## gas-phase dissociative ionization e⁻ + tBuNHNH2 → (CH3)2CNHNH2 + CH3⁺ + 2 e⁻, parent molecule: tert-butylhydrazine
B2GP-PLYP-D3(BJ)//ωB97X-D3(BJ) results
remark: this method's mean absolute error is over its lab check's limit
thermochemical threshold energy at 0 K: 13.11 eV

## gas-phase dissociative electron attachment e⁻ + GeMe3Cl → GeMe3 + Cl⁻
r2SCAN-D4//ωB97X-D3(BJ) results
remark: not checked against measurements
thermochemical threshold energy at 0 K: 0.87 eV

## OH⁻ formation via Ag atom loss upon electron attachment to gas-phase Ag(OH)
ωB97M-V//ωB97X-D3(BJ) results
remark: not checked against measurements
thermochemical threshold energy at 0 K: 0.74 eV

## gas-phase ion-pair formation e⁻ + P(OMe)3 → P(OMe)2⁺ + OCH3⁻ + e⁻
ωB97M-V//ωB97X-D3(BJ) results
remark: not checked against measurements
thermochemical threshold energy at 0 K: 8.84 eV

## gas-phase dissociative electron attachment e⁻ + Sn(iPr)(NMe2) → Sn(NMe2)⁻ + iPr
B2GP-PLYP-D3(BJ)//ωB97X-D3(BJ) results
remark: not checked against measurements
thermochemical threshold energy at 0 K: 1.48 eV

## the gas-phase dissociative electron attachment e⁻ + TaO(OMe) → TaO + OCH3⁻
B2GP-PLYP-D3(BJ)//ωB97X-D3(BJ) results
remark: not checked against measurements
thermochemical threshold energy at 0 K: 3.12 eV

## gas-phase dissociative ionization e⁻ + Hthd → thd + H⁺ + 2 e⁻, parent molecule: 2,2,6,6-tetramethyl-3,5-heptanedione (enol), thd: the neutral radical of the 2,2,6,6-tetramethyl-3,5-heptanedionato ligand
PBE0-D3(BJ)//ωB97X-D3(BJ) results
thermochemical threshold energy at 0 K: 17.74 eV

## the gas-phase ion-pair formation e⁻ + As(CF3)3 → As(CF3)2⁻ + CF3⁺ + e⁻
B2GP-PLYP-D3(BJ)//ωB97X-D3(BJ) results
remark: not checked against measurements
thermochemical threshold energy at 0 K: 9.04 eV

## gas-phase ion-pair formation e⁻ + Sn(allyl)2 → Sn(allyl)⁺ + allyl⁻ + e⁻
ωB97M-V//ωB97X-D3(BJ) results
remark: not checked against measurements
thermochemical threshold energy at 0 K: 7.67 eV

## dissociative electron attachment to gas-phase AsOBr3 yielding AsBr3⁻ + O
PBE0-D3(BJ)//ωB97X-D3(BJ) results
remark: not checked against measurements
thermochemical threshold energy at 0 K: 0.88 eV

## gas-phase dissociative ionization e⁻ + IrCp(C2H4)(CO) → Ir(C2H4)(CO) + Cp⁺ + 2 e⁻
B2GP-PLYP-D3(BJ)//ωB97X-D3(BJ) results
remark: not checked against measurements
thermochemical threshold energy at 0 K: 12.61 eV

## electron-induced dipolar dissociation of gaseous SnH(OH)3 into SnH(OH)2⁺ and OH⁻
CCSD(T)//ωB97X-D3(BJ) results
remark: not checked against measurements
thermochemical threshold energy at 0 K: 9.86 eV